DFT results

formula  space group  experimental value  method  remark  result
Cu2SrGeS4  Pmn21  -  r2SCAN  elastically unstable  11 component of the elastic stiffness tensor in Voigt notation 107 GPa; 12 component of the elastic stiffness tensor in Voigt notation 44.8 GPa; 13 component of the elastic stiffness tensor in Voigt notation 49.1 GPa; 22 component of the elastic stiffness tensor in Voigt notation 76.8 GPa; 23 component of the elastic stiffness tensor in Voigt notation 37.3 GPa; 33 component of the elastic stiffness tensor in Voigt notation 104 GPa
A-site-ordered perovskite Mn4Cu3YO12  -  saturation moment per atom = 0.47 μB (distorted perovskite, NaMn7O12 type, 4.2 K, magnetisation isotherms)  r²SCAN+U  -  volume magnetization μ_0M 0.61 T; degree of spin polarisation at the Fermi energy 100 %
Rb2CrSnF6  C2/m  -  r²SCAN+U shifted to the HSE06 gap  -  refractive index at 589 nm at 27° to the c axis 1.65; refractive index at 589 nm for light polarized at 27° to b 1.65; RI (589 nm, ⊥ bc plane) 1.71
GaRhNb  P-6m2  -  r2SCAN  -  mean Nb Bader volume 13.9 Å^3; mean Rh Bader volume 17.9 Å^3; mean Ga Bader volume 14.0 Å^3